DFT results

MgZn6Se7 (space group R3m), neutral Se vacancy (site 2 of 7), 42-atom cell, from the pure elements | r2SCAN+rVV10 | formation energy 3.9 eV